The reaction O-Hf(C5H5)2Me* + H2O → O-Hf(C5H5)2(OH)* + CH4 (co-reactant's ligand exchange; following O-H* + HfCp2Me2 → O-Hf(C5H5)2Me* + CH4; the grafted Hf is bonded to one O of the surface) on α-cristobalite SiO2(101) with 4.9 Q3 silanols (single Si-OH) per nm² (lateral cell area of 1.63 nm²) was studied in r2SCAN+rVV10 (remark: this method missed its lab check on barriers; the saddle may be that of another motion), where its surface reaction barrier from the adsorbed reactant, E_act equals 1.04 eV, its apparent activation energy (TS relative to the separated reactants) equals 0.35 eV and its reverse barrier from the adsorbed products equals 2.35 eV.